DFT results

1. Pd3InAl2 (P4/mmm, No. 123): r2SCAN single-crystal elastic constant C11 199 GPa, single-crystal elastic constant C12 143 GPa, single-crystal elastic constant C13 116 GPa, single-crystal elastic constant C33 214 GPa, single-crystal elastic constant C44 63.6 GPa, single-crystal elastic constant C66 72.5 GPa